Calculated properties

| Formula | Symmetry | Case | Theory | Volume per atom [Å^3/atom] |
|---|---|---|---|---|
| NiPb3P4 | I-42m | pressurized to 4 GPa | MACE-MPA-0 (machine-learned potential) | 24.6 |
| Na6Se2O8FCl | Fm-3m | - | DFT-PBEsol | 15.5 |